Simulation summary

BaSrAg [I4mm] | DFT-PBEsol | volume: 37.8 Å³/atom
BeHgMnSe$_{3}$ [#44], lattice parameters set to BeHgCdSe$_{3}$ values | DFT-PBEsol | magnetic moment: 0.83 μB/atom